{"compound": "Hf4GaPC2", "space_group": "P-6m2", "method": "AM05", "E_f [eV per atom]": -0.98}
{"compound": "tetragonal SnSiP2", "space_group": "I-42d", "method": "PET-MAD-S 1.6 (machine-learned potential)", "E_f [eV per atom]": 0.06}
{"compound": "orthorhombic MgZn2Sn3O6", "space_group": "Fmm2", "method": "r2SCAN", "E_f [eV per atom]": -1.62}
{"compound": "orthorhombic Sc3As2Se", "space_group": "Immm", "method": "r2SCAN", "E_f [eV per atom]": -1.75}
{"compound": "monoclinic Zr2TiS3H3Cl3", "space_group": "Cm", "method": "r2SCAN+D3(BJ)", "E_f [eV per atom]": -1.49}
{"compound": "tetragonal W3B2", "space_group": "P4/mbm", "method": "HSE06", "E_f [eV per atom]": -0.28}
{"compound": "trigonal NbMo3C2N2", "space_group": "P-3m1", "method": "RPA@r2SCAN", "remark": "doubtful: it includes the strain energy of another functional's geometry", "E_f [eV per atom]": -0.36}
{"compound": "orthorhombic La2Al3C", "space_group": "Imm2", "method": "r2SCAN", "E_f [eV per atom]": -0.25}